- face-centered cubic copper: revPBE bulk modulus 127 GPa; vs experiment: bulk modulus 140 GPa (fcc)
- Sn3N4 (P31c): PET-OMAD-S (machine-learned potential) atomic volume 16.9 Å^3/atom